Computed values

NaSc(BH4)4 [#63] | HSE06 hybrid DFT | optical dielectric constant 2.45 | index of refraction (n) 1.57 | linear birefringence 0.008 | reflectance R (hν < E_g) 0.049 | optical polarizability 16.6 Å³ per formula unit
CoC4O4·4H2O [#15] | r²SCAN+U+rVV10 and HSE06 | optical dielectric constant 2.63 | ε_0 − ε_∞ 3.59 | index of refraction (n) 1.62 | linear birefringence 0.266 | reflectance R (hν < E_g) 0.056 | optical polarizability 16.0 Å³ per formula unit
SrMn2As2 [I4/mmm] | HSE06 hybrid DFT | optical dielectric constant 10.2 | index of refraction (n) 3.19 | linear birefringence 0.013 | reflectance R (hν < E_g) 0.273 | optical polarizability 19.6 Å³ per formula unit
HgAsP [#160] | r²SCAN and r²SCAN+rVV10 | optical dielectric constant 13.0 | ε_0 − ε_∞ 0.48 | index of refraction (n) 3.61 | linear birefringence 0.563 | reflectance R (hν < E_g) 0.321 | optical polarizability 14.2 Å³ per formula unit
InMoO4 [P21/c] | r²SCAN+U and HSE06 | optical dielectric constant 5.67 | ε_0 − ε_∞ 17.9 | index of refraction (n) 2.38 | linear birefringence 0.083 | reflectance R (hν < E_g) 0.167 | optical polarizability 10.5 Å³ per formula unit
IrSiS [#14] | r2SCAN meta-GGA | optical dielectric constant 13.2 | ε_0 − ε_∞ 3.39 | index of refraction (n) 3.63 | linear birefringence 0.194 | reflectance R (hν < E_g) 0.322 | optical polarizability 9.16 Å³ per formula unit
SrMgSn(PO4)2 [#2] | HSE06 hybrid DFT | optical dielectric constant 2.82 | index of refraction (n) 1.68 | linear birefringence 0.045 | reflectance R (hν < E_g) 0.064 | optical polarizability 17.1 Å³ per formula unit
MgZnMoO4 [#74] | HSE06 hybrid DFT | optical dielectric constant 4.50 | index of refraction (n) 2.12 | linear birefringence 0.361 | reflectance R (hν < E_g) 0.129 | optical polarizability 10.0 Å³ per formula unit
Sr3NiNb2O9 [#164] | r²SCAN+U and HSE06 | optical dielectric constant 4.37 | index of refraction (n) 2.09 | linear birefringence 0.022 | reflectance R (hν < E_g) 0.124 | optical polarizability 24.2 Å³ per formula unit | frequency of the highest polar LO mode 851 cm^-1
SrHfGeO5 [#15] | r2SCAN meta-GGA | optical dielectric constant 3.51 | ε_0 − ε_∞ 12.5 | index of refraction (n) 1.87 | linear birefringence 0.067 | reflectance R (hν < E_g) 0.092 | optical polarizability 12.2 Å³ per formula unit
Y5Co2O12 [#1] | HSE06 hybrid DFT | optical dielectric constant 5.44 | index of refraction (n) 2.33 | linear birefringence 0.515 | reflectance R (hν < E_g) 0.160 | optical polarizability 33.7 Å³ per formula unit
HSO3F [P212121] | HSE06 hybrid DFT | optical dielectric constant 2.10 | index of refraction (n) 1.45 | linear birefringence 0.106 | reflectance R (hν < E_g) 0.034 | optical polarizability 4.55 Å³ per formula unit
LiMg2RuH7 [#194] | r2SCAN meta-GGA (remark: has imaginary modes) | optical dielectric constant 3.93 | index of refraction (n) 1.98 | linear birefringence 0.172 | reflectance R (hν < E_g) 0.109 | optical polarizability 11.8 Å³ per formula unit | frequency of the highest polar LO mode 1808 cm^-1
AgC12N2H8Cl [#5] | HSE06 hybrid DFT | optical dielectric constant 3.39 | index of refraction (n) 1.84 | linear birefringence 0.501 | reflectance R (hν < E_g) 0.088 | optical polarizability 26.5 Å³ per formula unit
AgMnAs2O7 [C2] | HSE06 hybrid DFT | optical dielectric constant 4.14 | index of refraction (n) 2.03 | linear birefringence 0.194 | reflectance R (hν < E_g) 0.116 | optical polarizability 16.9 Å³ per formula unit
MoO3 [#7] | r²SCAN and r²SCAN+rVV10 | optical dielectric constant 5.52 | ε_0 − ε_∞ 26.2 | index of refraction (n) 2.35 | linear birefringence 0.608 | reflectance R (hν < E_g) 0.162 | optical polarizability 7.21 Å³ per formula unit; vs measured: MoO3 (Pnma): electronic permittivity 5.7, refractive index 2.3
Sr4SnS5 [#79] | r²SCAN and r²SCAN+rVV10 | optical dielectric constant 5.42 | ε_0 − ε_∞ 15.0 | index of refraction (n) 2.33 | linear birefringence 0.082 | reflectance R (hν < E_g) 0.159 | optical polarizability 38.3 Å³ per formula unit
Bi2Pd2O7 [#227] | HSE06 hybrid DFT | optical dielectric constant 8.83 | index of refraction (n) 2.97 | linear birefringence 0.000 | reflectance R (hν < E_g) 0.246 | optical polarizability 24.2 Å³ per formula unit
cubic Rb2KHoF6 | r2SCAN meta-GGA (remark: has imaginary modes) | optical dielectric constant 1.98 | index of refraction (n) 1.41 | linear birefringence 0.000 | reflectance R (hν < E_g) 0.029 | optical polarizability 11.8 Å³ per formula unit | frequency of the highest polar LO mode 476 cm^-1
YCuTe2 [P3m1] | r²SCAN and r²SCAN+rVV10 | optical dielectric constant 10.8 | ε_0 − ε_∞ 5.80 | index of refraction (n) 3.28 | linear birefringence 0.028 | reflectance R (hν < E_g) 0.284 | optical polarizability 20.3 Å³ per formula unit
CaZnTi2O6 [#15] | HSE06 hybrid DFT | optical dielectric constant 3.57 | index of refraction (n) 1.89 | linear birefringence 0.050 | reflectance R (hν < E_g) 0.095 | optical polarizability 15.1 Å³ per formula unit
Sr5(AsO4)3F [P63/m] | HSE06 hybrid DFT | optical dielectric constant 2.77 | index of refraction (n) 1.66 | linear birefringence 0.004 | reflectance R (hν < E_g) 0.062 | optical polarizability 28.5 Å³ per formula unit
BaAl2SiS6 [P1] | HSE06 hybrid DFT | optical dielectric constant 4.56 | index of refraction (n) 2.14 | linear birefringence 0.051 | reflectance R (hν < E_g) 0.131 | optical polarizability 30.0 Å³ per formula unit
ZnTiAs2O6 [Cm] | r2SCAN meta-GGA | optical dielectric constant 4.24 | ε_0 − ε_∞ 6.70 | index of refraction (n) 2.06 | linear birefringence 0.219 | reflectance R (hν < E_g) 0.120 | optical polarizability 16.9 Å³ per formula unit